amorphous W45Si30C25 (a-W45Si30C25) (liquid-quenched) was studied in PBEsol (remark: some light atoms bonded to each other; not fully relaxed; a learned potential made the glass), where its closest C···C contact equals 1.42 Å, its shortest C–Si distance equals 1.82 Å, its shortest C–W distance equals 1.97 Å, its closest Si···Si contact equals 2.30 Å, its shortest Si–W distance equals 2.37 Å and its closest W···W contact equals 2.55 Å.